First-principles data

Nb12Ta7N20 (P-6m2) by r²SCAN -> density 10.51 g/cm3, ΔE vs. competing phases 66 meV per atom, E_coh per atom 7.14 eV/atom, density of states at the Fermi level 0.15 per eV per atom
tetragonal calcium wolframate by r²SCAN -> density 6.13 g/cm3, ΔE vs. competing phases -135 meV per atom, E_coh per atom 6.44 eV/atom [observed: density 6.06 g/cm³ (phosphor)]
In5Rh6Li (C2/m) by GGA-PBEsol -> density 10.57 g/cm3, ΔE vs. competing phases -20 meV per atom, density of states at the Fermi level 0.23 per eV per atom
MnFeCo6 (Amm2) by r²SCAN -> density 8.49 g/cm3, ΔE vs. competing phases 10 meV per atom, E_coh per atom 4.64 eV/atom, density of states at the Fermi level 0.70 per eV per atom
Nb3CsO6 (P-62m) by r²SCAN+rVV10 -> density 4.97 g/cm3, ΔE vs. competing phases 72 meV per atom, E_coh per atom 6.45 eV/atom
CrBa2S4 (P21/m) by r²SCAN -> density 3.93 g/cm3, ΔE vs. competing phases 24 meV per atom, E_coh per atom 4.53 eV/atom
IrRu2W (Pmm2) by r²SCAN -> density 16.91 g/cm3, ΔE vs. competing phases 72 meV per atom, E_coh per atom 7.09 eV/atom, density of states at the Fermi level 0.58 per eV per atom
Ra3As2O8 (R-3m) by r²SCAN -> density 7.22 g/cm3, ΔE vs. competing phases -182 meV per atom, E_coh per atom 4.98 eV/atom